First-principles data

shorted parallel-plate capacitor made of (0001)-oriented WZ GaN and (111)-oriented, nitrogen-terminated TiN electrodes, 8 cation planes thick, rock-salt TiN strained to fit the film, abrupt single-domain model; PBEsol on r2SCAN+rVV10 geometries (remark: not checked against measurements; the electrode is strained by up to 6.6%; an electrode reconstructed; sensitive to the k-mesh); E_z in the film (+z along the out-of-plane polarization) -0.6 MV/cm
La2B3Cl (P-6m2), r2SCAN structure; LAK + Boltzmann transport with a constant mean free path (remark: the same calculation in r2SCAN missed its lab check; the mean Hall coefficient's sign depends on the scattering that is assumed); low-field Hall coefficient R_0 for H ∥ a at T = 295 K -1.20 ×10⁻¹⁰ m³/C; initial slope dρ_H/dB of the ordinary Hall resistivity at 295 K for B ∥ c (negative if electron-like) -4.85 ×10⁻¹⁰ m³/C; direction-averaged initial slope dρ_H/dB of the ordinary Hall resistivity at 295 K (negative if electron-like) -2.42 ×10⁻¹⁰ m³/C
the reaction Al(CH3)F* → Al(CH3)* + F* on Mo(111); r2SCAN+rVV10//rev-vdW-DF2 (remark: the same calculation in rev-vdW-DF2 missed its lab check); reaction barrier measured from the adsorbed reactant 0.65 eV
hexagonal GaN, N self-interstitial (N_i), charge +2, spin 1/2, about C1 symmetry, nucleus: N with 1 N at 1.18 Å and 2 Ga at 2.12 to 2.17 Å, part of the defect and with the most spin; r2SCAN on HSE06 geometries; ¹⁴N quadrupole coupling constant e²qQ/h 4.45 MHz; atomic spin population (Voronoi partitioning) 0.548 electrons
PSG with a cation fraction P/(P + Si) of 1/9 (model Si32P4O74), one Ne atom, at one cell's lowest site, centred 2.95 Å from the nearest atom of the undisturbed glass, closest contact Ne to O 2.96 Å; PBE0-D3(BJ) on r2SCAN+rVV10 geometries (remark: not checked against measurements; the glass is a bond-switching model); gas insertion energy E_ins (w.r.t. the free gas, negative for binding) -0.07 eV
substrate-free ZrO2 film 3 cation layers thick, cut parallel to the (-111) plane of the monoclinic P21/c crystal, bare; r2SCAN+rVV10 (remark: not checked against measurements); surface stress along the 6.76 Å cell edge (tensile positive) 3.63 N/m; surface stress perpendicular to the 6.76 Å cell edge (tensile positive) 2.14 N/m; magnitude of the surface shear stress along the 6.76 Å cell edge 0.14 N/m
the aqueous cleavage of the Ge-Si bond of Ge(OSiH3)(SiH3)2-SiH3 (a cluster model of SiGe under its native oxide) by F⁻, 3 further explicit waters, etchant at 1 mol/L, associative path; ωB97M-V/C-PCM//B3LYP-D4 (remark: this method missed its lab check; no saddle was found, so a constrained structure stands in for it); first transition-state free energy referenced to the reactants at infinite separation (germanium–fluorine bond formation, 25 °C) 53.8 kJ/mol
low-cristobalite SiO2 (101) facet terminated by single silanols at 4.9/nm², C atom (in C8H26N4Zr; bonded to 3 H and N; one of 8 alike) of reacted Zr(NMe2)4 (turned into C8H26N4Zr (with H2 from the slab, on O)), coverage 0.61 per nm²; r2SCAN ΔSCF on r2SCAN+rVV10 geometries (remark: not checked against measurements; other products may be lower); C 1s binding energy shift with respect to C bound to 3 H and one N in gas-phase TDMAZr 0.39 eV; C 1s initial-state CLS (vs. C bonded to 3 H and N in gas-phase TDMAZr) 0.95 eV; final-state (screening) part of the C 1s shift (relative to C bonded to 3 H and N in gaseous Zr(NMe2)4) -0.56 eV
O⁻ production by DEA to gas-phase SeOF4 with SeF4 as the neutral fragment; B2GP-PLYP-D3(BJ)//ωB97X-D3(BJ) (remark: not checked against measurements); 0 K thermochemical limit for the reaction 0.40 eV
the gas-phase reaction Ti(CH3CH(CH3)O)4 → TiH(CH3CH(CH3)O)3 + CH3C(CH3)O; ωB97M-V//PBE0-D3(BJ) (remark: this method missed its lab check on main-group barriers; the saddle lies below the separated products); enthalpy barrier at 298 K for one step 185.0 kJ/mol
thermal atomic layer deposition of Ru on Ru(0001) from RuOF4 and Si2H6, with RuOF4 dosed first, doses: 10 Pa for 2 s then 100 Pa for 10 s, with 5 s purges; a mean-field microkinetic model on RPBE//rev-vdW-DF2 (worse than guessing on published processes) (remark: this model missed its lab check; some by-products' volatility is assumed; no growth of Ru, with solid SiO2 favoured; that may be false, as this functional puts deposition too far uphill; not yet steady); net per-cycle Ru growth at 200 °C 0.00 atoms/nm²
antiparallel stack of one upper SnS2 layer and one lower GaS layer with the AbbA BaC stacking pattern, sites lettered from the bottom, anions in capitals, strained to a common lattice; HSE06-D3(BJ) on r2SCAN+rVV10 geometries (remark: not checked against measurements); out-of-plane potential difference (top minus bottom, in vacuum) -13.0 mV
gas-phase reaction Al(EtCp)I2 → AlHI2 + cyclo[C(CHCH3)CHCHCHCH]; ωB97M-V//PBE0-D3(BJ) (remark: this method missed its lab check on main-group barriers; the saddle lies below the separated products; a bond opens before this saddle, over an unknown barrier); enthalpy barrier at 298 K for one step 196.3 kJ/mol
Y-doped m-Hf0.5Zr0.5O2 (P21/c), 6.25 cat% Y, with 1.56% compensating O vacancies, clamped to the polar phase's (001) plane at 0% biaxial strain, in its own lowest orientation, one quasi-random Hf15Zr15Y2O63 cell; DFT (PBEsol) (remark: not checked against measurements); film energy relative to the polar orthorhombic phase (Pca2_1) film -37.2 meV per formula unit
non-crystalline In–Ga–Zn oxide with [In]:[Ga]:[Zn] = 2:2:1, Ga atom (bonded to 4 O; to 5 O without the defect; 3.79 Å from the defect) at interstitial H (charge -1; as H on metal; nearest metals Ga at 1.8 Å, In at 1.9 Å, Ga at 2.8 Å, In at 3.1 Å and In at 3.3 Å); DFT (r2SCAN) (remark: not checked against measurements; a learned potential made the glass; usually not the lowest form at this charge; without the cell's charged background, about 0.2 eV higher per unit of positive charge; with the core hole its sign may differ); Ga 1s binding energy shift without final-state effects, relative to the Ga average in the defect-free film -0.02 eV; initial-state ΔBE(Ga 1s) vs. the same atom without the defect 0.02 eV
rutile cell of 8 TiO2 formula units with 2 Ti replaced with Y and 2 Li inserted interstitially, lowest arrangement found, stress-free, space group Ima2, the ideal rutile cell's axes a ≤ b, single domain at 0 K and fixed strain; DFT (PBEsol) (remark: the same calculation in r2SCAN+rVV10 missed its lab check; functionals disagree on how polar it is; the cell is polar, so this may be a frozen ferroelectric's response; undoped rutile TiO2 comes out much too soft); relative permittivity ε_r in the c direction from the D–E chord between ±1 MV/cm 51.2; ΔP_c at 1 MV/cm (E ∥ c, stiffer sense) 4.12 μC/cm²; stored energy density U for a 1 MV/cm field in the less polarizable sense of the c axis 2.02 J/cm³; dielectric polarization induced by a c-axis bias of 1 MV/cm of the softer polarity 4.76 μC/cm²; stored energy density at 1 MV/cm along c (softer field polarity) 2.46 J/cm³